First-principles data

BEEF-vdW run on GeMnRhZr in F-43m, #216, at the lattice parameters of TiMnRhGe finished: largest local magnetic moment (spin contribution) = 0.000 μB, VRH Poisson's ratio = 0.325, longitudinal acoustic velocity (polycrystalline average) = 6.633 km/s, polycrystalline transverse sound velocity = 3.374 km/s, Debye temperature from elastic wave velocities = 473.2 K
DFT (PBEsol) run on ErKO₂ in R-3m, #166, under uniaxial strain of -0.8% in the [0001] direction (remark: doubtful: the cells may be in different spin or electronic states, so their differences needn't come from the stated change) finished: largest local magnetic moment (spin contribution) = 2.811 μB, strain energy = 13.50 meV atom⁻¹, uniaxial stress (tension positive) = -0.888 GPa
r²SCAN-L run on Al₂CoO₈S in Cmmm, #65, -1.6% (001) biaxial strain finished: largest local magnetic moment (spin contribution) = 0.668 μB
DFT (PBEsol) run on SrCrF4 in I4/mcm, spins ferromagnetic finished: largest local magnetic moment (spin contribution) = 2.959 μB